| Compound | Symmetry | Case | Functional | Remark | Result |
|---|---|---|---|---|---|
| In4GaAs5 | R3m | - | PBEsol | - | C44 24.89 GPa; VRH Poisson's ratio 0.291; Vickers hardness H_V from an empirical formula 4.214 GPa; polycrystalline longitudinal sound velocity 4.136 km/s; S-wave velocity of the polycrystalline material 2.247 km/s; Debye temperature (elastic) 248.3 K |
| AgCu(11-20) surface | P3m1 | thickness t = 5.5 Å | PBEsol | - | average nearest-neighbour interatomic distance 2.509 Å; film thickness measured between the outermost atomic centers 4.214 Å; minimum distance between any two atoms 2.404 Å |
| Ti3MoN2 | Imm2 | - | MACE-MPA-0 (machine-learned potential) | without LO-TO splitting | highest Γ-point phonon frequency 566 1/cm |
| MgGa3 | P63/mmc | neutral Mg vacancy, 24-atom cell | r2SCAN | - | average outward displacement of the defect's nearest neighbors -0.112 Å; maximum displacement of a host atom from its unrelaxed position 0.140 Å |
| YInN2 | P4/mmm | (110) surface, 7.2 Å film | vdW-DF-cx | doubtful: it includes the strain energy of another functional's geometry | surface energy σ 1.20 J/m² |
| Pb3S2Se | P-3m1 | - | PBE | - | bulk modulus K 51 GPa |
| Nb2GaC | P63/mmc | - | LDA | - | average volume per atom 13.8 Å³/atom |
| tetragonal PbTiO3 | P4mm | neutral Ti vacancy, 30-atom cell, from the pure elements | PBE | doubtful: it includes the strain energy of another functional's geometry | formation energy E_f 11.74 eV |